Cu4GaP10 (R3m), neutral P vacancy (site 4 of 4), 30-atom cell, from the pure elements; GGA-PBEsol; E$_f$ 1.38 eV
barium copper silicide BaCu$_2$Si (#59), (100) slab, 4.2 Å film; GGA-PBEsol; surface formation energy 1.01 J/m²
Li7AuN2 (Cmmm), neutral Au vacancy, 40-atom cell; r2SCAN+rVV10 (remark: doubtful: the moment doesn't fit the electron count, so bands are partly filled on this k-mesh); M$_{tot}$ per cell 0.852 μB; max. atomic spin moment m$_s$ 0.021 μB
GdSiO (#12), neutral O$_\text{i}$, 24-atom cell, from the pure elements; GGA-PBEsol; E$_f$ -4.04 eV
Ba$_2$RhPdGa intermetallic (#129), neutral V$_\text{Ga}$, 30-atom cell, from the pure elements; GGA-PBEsol; E$_f$ 2.29 eV
VAu intermetallic (#11), (010) slab, 8.2 Å film; GGA-PBEsol; surface formation energy 1.57 J/m²
tantalum tungsten carbide Ta$_3$WC$_3$ (#160); v2-sregTM; near-Fermi-level density of states (DOS, window half-width ≈ 0.2 eV) 0.462 states/eV per atom
Pt2Pd (I4/mmm); PBEsol+DMFT; maximum PM-phase persistent d-shell moment 0.084 μB; largest instantaneous d-shell moment m$_{inst}$ 0.766 μB
LaPd2GeSb (P4/nmm), (110) surface, 8.9 Å film; LDA; near-Fermi-level density of states (DOS, window half-width ≈ 0.2 eV) 0.621 states/eV per atom
CaMg$_2$La intermetallic (#225), neutral V$_\text{Ca}$, 32-atom cell, from the pure elements; r2SCAN+SOC (remark: doubtful: it includes the strain energy of another functional's geometry); E$_f$ 1.97 eV
Ni4Au3Al (Fmmm); r²SCAN (remark: doubtful: the average over energy may be far from the value at the Fermi level itself, and can even change the other way); near-Fermi-level density of states (DOS, window half-width ≈ 0.4 eV) 0.801 states/eV per atom
AlBN$_2$ (#115), (100) slab, 7.0 Å film; LAK (remark: doubtful: it includes the strain energy of another functional's geometry); surface formation energy 2.03 J/m²
IrRh$_3$ intermetallic (#47), (110) slab, 8.8 Å film; HSE; calculated VBM–CBM gap 0.00 eV
Sr$_2$Au$_4$AgGa$_3$ intermetallic (#21); r²SCAN; near-Fermi-level density of states (DOS, window half-width ≈ 0.4 eV) 0.403 states/eV per atom
neodymium bromide NdBr$_3$ (#63); PET-OMat-S+D3(BJ) (machine-learned potential); atomic volume 29.7 Å^3/atom
hafnium molybdenum tungsten oxide Hf$_2$MoWO$_{10}$ (#6); SCAN; atomic volume 12.7 Å^3/atom
MoPtPdNi (P4mm), neutral Pt-on-Ni antisite, 32-atom cell; r²SCAN; average outward movement of the atoms coordinating the defect site 0.042 Å; maximum host-atom displacement 0.067 Å
Hf2Se3 (R-3); GGA-PBEsol; near-Fermi-level density of states (DOS, window half-width ≈ 0.4 eV) 0.400 states/eV per atom
NbVI6 (P-31m), neutral Ar interstitial, 24-atom cell; r2SCAN+D3(BJ)-ATM; M$_{tot}$ per cell 6 μB; max. atomic spin moment m$_s$ 2.536 μB
NiAs-type PtSn (#194), Fe$_\text{Sn}$, 1 in 16; r²SCAN; energy of substitution 1.48 eV
SnSiGe$_2$Se$_8$ (#5); GGA-PBEsol; atomic volume 27.6 Å^3/atom
scandium indium gallium nitride Sc$_2$In$_3$GaN$_6$ (#156); DD-RSH-CAM; calculated largest gap near E$_F$ 2.429 eV; calculated HOMO-LUMO energy gap ΔE$_{HL}$ 2.429 eV
cubic spinel CuRh$_2$O$_4$, P$_\text{O}$, 1 in 16; r²SCAN; a-axis lattice constant 8.582 Å; average bond length at the dopant site (4 nearest neighbors) 2.188 Å; relative change in mean atomic volume 2.646 %
Ba$_3$Mg$_4$La intermetallic (#123); GGA-PBEsol; near-Fermi-level density of states (DOS, window half-width ≈ 0.2 eV) 0.902 states/eV per atom; G$_{VRH}$ 13.45 GPa; E$_{Hill}$ 33.36 GPa; C$_{11}$ 29.92 GPa; C$_{12}$ 16.68 GPa; C$_{13}$ 17.38 GPa
stannite Cu2ZnSiTe4 (I-42m), Br substituting for Te, 1 in 16; HSE; calculated largest gap near E$_F$ 0.683 eV; calculated HOMO-LUMO energy gap ΔE$_{HL}$ 0.683 eV; M$_{tot}$ per cell 1 μB; max. atomic spin moment m$_s$ 0.314 μB [observed: undoped Cu2ZnSiTe4 (tetragonal, I-42m): band gap = 1.47 eV]
Ni$_3$Zn intermetallic (#139), neutral V$_\text{Zn}$, 32-atom cell; GGA-PBEsol; near-Fermi-level density of states (DOS, window half-width ≈ 0.4 eV) 1.241 states/eV per atom; spin polarization P close to the Fermi level -35.55 %; M$_{tot}$ per cell 8.847 μB; max. atomic spin moment m$_s$ 0.479 μB
Fe$_6$CoPt intermetallic (#47), Ag$_\text{Pt}$, 1 in 4; GGA-PBEsol; a-axis lattice constant 2.888 Å; b 4.066 Å; lattice constant c 8.066 Å; average bond length at the dopant site (14 nearest neighbors) 2.686 Å; relative change in mean atomic volume 0.133 %
Sc6RuCo (I4/mmm), (100) surface, 4.4 Å film; GGA-PBEsol; surface formation energy 1.30 J/m²
1T-PtSe$_2$ (#164), In$_\text{Pt}$, 1 in 9; r2SCAN+D3(BJ); a-axis lattice constant 3.745 Å; lattice constant c 5.362 Å; average bond length at the dopant site (6 nearest neighbors) 2.682 Å; relative change in mean atomic volume 3.242 %
half-Heusler VRuSb, (110) slab, 8.4 Å film; MVS; CBM depth below vacuum 4.37 eV
SiGe (#69), (010) slab, 14.3 Å film, hydrogen-capped; HSE; calculated VBM–CBM gap 0.98 eV [observed: Si0.5Ge0.5 (alloy, amorphous): optical gap = 1.43 eV (film, hydrogenated a-Si,Ge:H, about 50 at.% Ge, magnetron sputtered, Tauc plot)]
Co$_3$IrAl$_4$ intermetallic (#47); r²SCAN; E$_{form}$ -0.65 eV/atom